Computed values

Compound & System & Theory & Remark & O 1s XPS binding energy shift (initial-state approximation) referenced to the mean of all O sites in the defect-free film [eV] & Change in the atom's initial-state O 1s binding energy on introducing the defect [eV] \\
\hline
a-GaZnO (Ga:Zn = 2:1) & O atom (bonded to 2 Ga and 1 Zn; 3.58 Å from the defect) at interstitial H (charge -1; as H on metal; nearest metals Ga at 1.5 Å, Zn at 2.4 Å, Ga at 2.5 Å, Ga at 2.9 Å and Ga at 3.3 Å) & r²SCAN & not checked against measurements; a learned potential made the glass; usually not the lowest form at this charge; without the cell's charged background, about 0.2 eV higher per unit of positive charge; with the core hole its sign may differ & -0.30 & -0.09 \\
amorphous In-Ga oxide (In:Ga = 1:5) & O atom (neighbours Ga at 1.93 Å (which has 4 O), Ga at 1.99 Å (4 O), In at 2.19 Å (5 O), In at 2.36 Å (6 O); 2.33 Å from the defect) at an O vacancy holding one H (charge +1; as H on metal; the missing O was bonded to 1 In and 2 Ga; nearest metals Ga at 1.9 Å, Ga at 2.1 Å, In at 2.2 Å, Ga at 3.6 Å and Ga at 3.6 Å) & r²SCAN & not checked against measurements; a learned potential made the glass; without the cell's charged background, about 0.2 eV higher per unit of positive charge; with the core hole its sign may differ & 1.28 & 1.38 \\
amorphous In-Ga-Zn oxide (In:Ga:Zn = 3:1:1) & O atom (neighbours Zn at 1.85 Å (which has 4 O), Zn at 1.95 Å (4 O), In at 2.15 Å (5 O); 2.55 Å from the defect) at interstitial H (charge -1; as H on metal; nearest metals Zn at 1.6 Å, In at 1.9 Å, In at 2.3 Å, Zn at 3.0 Å and Zn at 3.5 Å) & r²SCAN & not checked against measurements; a learned potential made the glass; usually not the lowest form at this charge; without the cell's charged background, about 0.2 eV higher per unit of positive charge; with the core hole its sign may differ & -1.00 & -0.34 \\
a-InGaZnO$_4$ obtained at a quenching rate of 3 K ps⁻¹ & O atom (bonded to 2 In and 2 Zn; 3.01 Å from the defect) at interstitial H (charge -1; as a hydroxyl; nearest metals Zn at 2.5 Å, In at 2.6 Å, In at 2.7 Å, In at 2.7 Å and In at 2.7 Å) & r²SCAN & not checked against measurements; a learned potential made the glass; metals trap two of the electrons, and in HSE06 such forms are almost never as stable as charge +1; includes a lasting rearrangement of the glass; without the cell's charged background, about 0.2 eV higher per unit of positive charge; with the core hole its sign may differ & -0.11 & 0.47 \\
a-GaZnO (Ga:Zn = 1:1) & O atom (bonded to 1 Ga and 3 Zn; 2.95 Å from the defect) at an O vacancy holding two H (charge 0; as two H on metals; the missing O was bonded to 2 Ga and 1 Zn; nearest metals Ga at 1.8 Å, Ga at 2.1 Å, Zn at 2.1 Å, Ga at 3.5 Å and Zn at 3.7 Å) & r²SCAN & not checked against measurements; a learned potential made the glass; with the core hole its sign may differ & 0.29 & -0.25 \\